DFT results

1. monoclinic Be1 P2 [C2/c, #15]: r²SCAN+rVV10 elongation of the equilibrium crystal shape 1.01, flatness of the Wulff construction 1.13, surface area fraction of the dominant form on the equilibrium crystal shape 42 %, Wulff-shape surface energy Σγ_hkl A_hkl/ΣA_hkl 1.14 J/m2, energy of formation of a 5 nm nanocrystal -0.253 eV/atom, sphericity of the Wulff shape 0.91
2. orthorhombic Co5 La1 P3 [Cmcm, #63]: r2SCAN meta-GGA elongation of the equilibrium crystal shape 1.01, flatness of the Wulff construction 1.052, surface area fraction of the dominant form on the equilibrium crystal shape 18 %, Wulff-shape surface energy Σγ_hkl A_hkl/ΣA_hkl 1.77 J/m2, energy of formation of a 5 nm nanocrystal -0.537 eV/atom, sphericity of the Wulff shape 0.96